Calculated properties

* Co2PtCu (P-3m1): r2SCAN meta-GGA (remark: the magnetic order is undecided) net magnetization 0.00 μ_B/atom
* Br₅InSeTi (P2/m, monoclinic): r²SCAN+rVV10 crystallographic density Dx 4.54 g/cc, signed distance to the hull of all other phases (positive above) 22 meV/atom, cohesive energy per atom 3.35 eV/atom